Simulation summary

With r2SCAN+rVV10, we obtain for Ba2IrN [#122] a V_zz(Ba) of -24.7 ×10²¹ V/m², a Ba-site field-gradient asymmetry parameter of 0.09, a magnitude of C_Q(Ba) of 141 MHz, a highest-frequency Ba NQR line of 70.6 MHz, a V_zz(N) of -4.07 ×10²¹ V/m² and a N-site field-gradient asymmetry parameter of 0.00. Calculations on IrSnZr [#190] with r²SCAN yield an ω_p of 1.78 eV, a root mean square (RMS) electron velocity on the Fermi surface of 2.31 ×10⁵ m/s, a bulk resistivity × electron mean free path of 38.5 ×10⁻¹⁶ Ω m², a smallest principal plasma frequency of 1.11 eV, a plasma frequency along the direction where it is highest of 2.66 eV and a best-axis ρλ of 18.7 ×10⁻¹⁶ Ω m².